Calculated properties

We ran HSE06 on r2SCAN geometries on Si on Ga's site at the Ga core of the 90° Shockley partial in GaAs in F-43m (Burgers vector 1/6⟨112⟩, line along ⟨110⟩, glide plane (111), core structure: glide set, with the double-period reconstruction, one defect per 16.0 Å of line) (remark: the same calculation in r2SCAN missed its lab check in Si; includes the potential of a charged line, which depends on the cell) and found that its defect–dislocation binding energy at EF = EV + 0.45 eV, positive for attraction is 0.71 eV and its defect–dislocation binding energy at EF = EV + 1.19 eV, positive for attraction is 0.71 eV.
We ran dielectric-dependent r2SCAN hybrid on r2SCAN geometries on silicon interstitial at the extrinsic Frank partial in cubic Si in Fd-3m, #227 (Burgers vector 1/3⟨111⟩, line along ⟨110⟩, fault plane (111), core structure: 5/7 ring, with every atom fourfold, one defect per 15.4 Å of line) (remark: the same calculation in r2SCAN missed its lab check) and found that its segregation energy from the bulk (charge state +2) to the dislocation core (charge state 0), Fermi level at mid-gap, sign chosen so that positive means attraction is 2.92 eV.